Simulation summary

## Ga2Pd (Fm-3m)
LDA results
bulk modulus: 119 GPa